| Formula | Case | Functional | Remark | Harmonic wavenumber [cm-1] |
|---|---|---|---|---|
| α-cristobalite SiO2(101) with 4.9 single silanols per nm² | band of the rock of CH3 bonded to N (mixed with the antisymmetric N-C stretch of CH3 bonded to N; the 3rd highest in wavenumber of 3 such; one mode per cell) at the reacting site after the step O-SiMe3* + Sn(NMe2)4 → O-Sn(NMe2)3* + SiMe3(NMe2) (earlier: SiMe3(NMe2) binds at O-H and loses NMe2 as HNMe2), 1.6 nm² cell | PBEsol | such values missed their lab check in r2SCAN+rVV10; the product may have lower forms | 1028 |